We ran evGW0@r2SCAN on a Sc-on-La substitution (Sc_La) (7-fold site) in La5YO9 (#157) (1 out of 10) and found that its calculated max. energy gap near EF is 5.737 eV and its calculated HOMO-LUMO gap is 5.737 eV.
We ran DFT-HSE06 on a (001)-oriented surface of Zr3CoGe2 (#62) (15.6-Å-thick slab) and found that its calculated energy gap is 0.00 eV.
When ordered Sc2S0.5Te2.5 (#12) is calculated with r2SCAN+SOC (remark: doubtful: it includes the strain energy of another functional's geometry), the E_f is -1.47 eV per atom.
We ran DFT-r2SCAN on a neutral Os vacancy in OsGa2 (Fddd) (36-atom cell) and found that its mean outward displacement of first-shell atoms from the defect site is -0.027 Å and its maximum host-atom displacement is 0.098 Å.